[PBEsol] polar orthorhombic (Pca21) Hf0.5Zr0.5O2 with Y on 6.25% of the cation sites and compensating vacancies on 1.56% of the O sites, (001) film at -3% biaxial strain, one quasi-random Hf15Zr15Y2O63 cell, single domain, axis 1 the long one and 3 along the polarization as counted from fluorite (remark: not checked against measurements): piezoelectric constant e31 = -0.25 C/m², piezoelectric constant e32 = -1.77 C/m², piezoelectric constant e15 = 0.10 C/m², piezoelectric constant e24 = 0.91 C/m²